DFT results

isolated neutral Cr–Ru diatomic system, lowest electronic state found, the interaction energy over the bare nuclei's repulsion by scalar-relativistic r2SCAN (remark: not checked against measurements) => screening function (1.2 Å apart) 0.00256, screening function (1.3 Å apart) 0.00146, screening function (1.4 Å apart) 0.000742, screening function (1.5 Å apart) 0.000292, screening function (1.6 Å apart) 3e-05, screening function (1.8 Å apart) -0.000165
isolated neutral V–I diatomic system, lowest electronic state found, the interaction energy over the bare nuclei's repulsion by scalar-relativistic r2SCAN (remark: not checked against measurements) => screening function (0.7 Å apart) 0.0254, screening function (0.8 Å apart) 0.0183, screening function (0.9 Å apart) 0.0136
isolated neutral Si–Cs diatomic system, lowest electronic state found, the interaction energy over the bare nuclei's repulsion by scalar-relativistic r2SCAN (remark: not checked against measurements) => screening function (1.2 Å apart) 0.00814, screening function (1.3 Å apart) 0.00618, screening function (1.4 Å apart) 0.00462, screening function (1.5 Å apart) 0.00340, screening function (1.6 Å apart) 0.00247, screening function (1.8 Å apart) 0.00125
an isolated pair of neutral S and Cd atoms, lowest electronic state found, the interaction energy over the bare nuclei's repulsion by scalar-relativistic r2SCAN (remark: not checked against measurements) => screening function (1.2 Å apart) 0.00499, screening function (1.3 Å apart) 0.00350, screening function (1.4 Å apart) 0.00241, screening function (1.5 Å apart) 0.00159, screening function (1.6 Å apart) 0.000987, screening function (1.8 Å apart) 0.000231